Within r2SCAN meta-GGA, Zr2CuGa3 (Cm) is found to have an ε2 at 0.5 eV excluding the intraband (Drude) term of 49, an ε2 at 0.75 eV excluding the intraband (Drude) term of 36, an ε2 at 1 eV excluding the intraband (Drude) term of 31, an ε2 at 1.25 eV excluding the intraband (Drude) term of 22, an ε2 at 1.5 eV excluding the intraband (Drude) term of 20 and an ε2 at 2 eV excluding the intraband (Drude) term of 18.

Within r2SCAN meta-GGA, Ca2Pd2Cu4P5 (I4/mmm) is found to have an ε2 at 0.5 eV excluding the intraband (Drude) term of 34, an ε2 at 0.75 eV excluding the intraband (Drude) term of 23, an ε2 at 1 eV excluding the intraband (Drude) term of 18, an ε2 at 1.25 eV excluding the intraband (Drude) term of 11, an ε2 at 1.5 eV excluding the intraband (Drude) term of 7.4 and an ε2 at 2 eV excluding the intraband (Drude) term of 9.2.

In4Se (I4/m) was studied in r2SCAN+rVV10, where its ε2 at 3 eV excluding the intraband (Drude) term equals 14 and its ε2 at 5 eV excluding the intraband (Drude) term equals 3.4.

MnRhGa2 (P4/mmm) was studied in r2SCAN meta-GGA, where its ε2 at 3 eV excluding the intraband (Drude) term equals 12 and its ε2 at 5 eV excluding the intraband (Drude) term equals 10.

Within r2SCAN meta-GGA, Pd2In3 (P-3m1) is found to have an ε2 at 0.5 eV excluding the intraband (Drude) term of 33, an ε2 at 0.75 eV excluding the intraband (Drude) term of 17, an ε2 at 1 eV excluding the intraband (Drude) term of 11, an ε2 at 1.25 eV excluding the intraband (Drude) term of 17, an ε2 at 1.5 eV excluding the intraband (Drude) term of 22 and an ε2 at 2 eV excluding the intraband (Drude) term of 21.

Within r2SCAN meta-GGA, ZrNi2Al3 (P6/mmm) is found to have an ε2 at 0.5 eV excluding the intraband (Drude) term of 26, an ε2 at 0.75 eV excluding the intraband (Drude) term of 22, an ε2 at 1 eV excluding the intraband (Drude) term of 19, an ε2 at 1.25 eV excluding the intraband (Drude) term of 19, an ε2 at 1.5 eV excluding the intraband (Drude) term of 21 and an ε2 at 2 eV excluding the intraband (Drude) term of 20.

Within r2SCAN meta-GGA, Mg5Sn2Si2 (Cmce) is found to have an ε2 at 0.5 eV excluding the intraband (Drude) term of 44, an ε2 at 0.75 eV excluding the intraband (Drude) term of 33, an ε2 at 1 eV excluding the intraband (Drude) term of 27, an ε2 at 1.25 eV excluding the intraband (Drude) term of 26, an ε2 at 1.5 eV excluding the intraband (Drude) term of 37 and an ε2 at 2 eV excluding the intraband (Drude) term of 31.

BaRu2Ge2 (I4/mmm) was studied in r2SCAN meta-GGA, where its ε2 at 3 eV excluding the intraband (Drude) term equals 9.9 and its ε2 at 5 eV excluding the intraband (Drude) term equals 5.9.